Crystal & Symmetry & Case & Method & Result \\
\hline
Hf4ZnN3 & P63/mmc & Co substituting for Zn, 1 in 6 & PBEsol & substitutional energy 0.78 eV \\
As3Y5 & P-31m & Si substituting for As (Si_As), 1/18 substitution & AM05 & electronic DOS in a window of about ±0.4 eV centered on the Fermi energy 0.729 states/eV per atom \\